Calculated properties

## reaction O2* → 2 O* on Ru(0001) precovered with 1.3 chd per nm², 1.59 nm² cell, chd: 1,3-cyclohexadiene
r2SCAN+rVV10//rev-vdW-DF2 results
remark: the same calculation in rev-vdW-DF2 missed its lab check on clean surfaces' barriers; the search may have missed a lower arrangement of the layer; any barrier to entering the layer is left out; the saddle is mainly another motion than the bond's breaking
energy of the transition state relative to the gas-phase reactant: -2.31 eV